Computed values

At the r2SCAN+D3(BJ) level, ZnHg<sub>4</sub>SeTe<sub>4</sub> (R3m) shows a ΔE<sub>f</sub> of -0.24 eV atom⁻¹.
According to CHGNet 0.3.0+D3(BJ) (machine-learned potential), Cd<sub>2</sub>AsCl (R3m) (ε<sub>biax</sub> = +2.4% in the (0001) plane) (remark: doubtful: it relaxed to a cell whose proportions differ from the given one's by over 8%) has an atomic volume of 28.4 A^3/atom.